formula, space group, method, remark, enthalpy of formation [eV per atom], lab value
VMoSe3Te, #156, r²SCAN+rVV10, -, -0.67, -
Cu2InAlS2Se2, C2, HSE06 hybrid DFT, -, -0.75, -
GaWCN, #156, OFR2, -, 0.05, -
CdPbSn2Te4, #10, r²SCAN-L, doubtful: it includes the strain energy of another functional's geometry, -0.35, -
Ta2Ru, #123, DFT-LDA, -, -0.26, -
BaAlGaTe4, #111, DFT-LDA, doubtful: it includes the strain energy of another functional's geometry, -0.79, -
BaSr5O6, #189, r²SCAN+D3(BJ), -, -2.92, -
Hf2TiTe6, #12, LAK, doubtful: it includes the strain energy of another functional's geometry, -0.78, -
YAgAu2, #139, MACE-MPA-0 (machine-learned potential), -, -0.61, -
LaAl4, #139, GGA-PBEsol, -, -0.34, "LaAl4 (phase not stated): formation enthalpy -42.2 kcal/mol, or -0.366 eV/atom (298 K)"
Rb2GeAs2, #72, r2SCAN meta-GGA, -, -0.53, -
HgS, P42/mnm, HSE06 hybrid DFT, -, -0.19, "HgS (α (cinnabar), P3121): formation enthalpy -58.2 kJ/mol, or -0.302 eV/atom (298 K)"
BiPO4, #63, r2SCAN meta-GGA, -, -2.14, "BiPO4 (monoclinic, P21/c): formation enthalpy -1173 kJ/mol, or -2.026 eV/atom"
Hf4RhCd, #123, rev-vdW-DF2, -, -0.42, -
Hf3Co, P4/mmm, SevenNet-0 (machine-learned potential), doubtful: it relaxed to a cell whose proportions differ from the given one's by over 8%, -0.24, -
Ba2Ag2SeTeF2, P4mm, SCAN, doubtful: it includes the strain energy of another functional's geometry, -2.22, -
Rb2HgGeSe4, #82, DFT-LDA, -, -0.69, -
MoSSe, #8, DFT-LDA, -, -0.89, -
Y2CuAgSn, #38, r²SCAN+SOC, -, -0.50, -
Sc4PdNi2Cu, #166, r²SCAN+rVV10, -, -0.53, -
Li2CdZnP2, #160, r2SCAN meta-GGA, -, -0.60, -
Ba3InO4F, I4/mcm, GGA-PBEsol, -, -2.59, -
HfNb3N4, #25, MS0, doubtful: it includes the strain energy of another functional's geometry, -1.29, -
NbV3C4, #47, HSE06 hybrid DFT, doubtful: it includes the strain energy of another functional's geometry, -0.54, -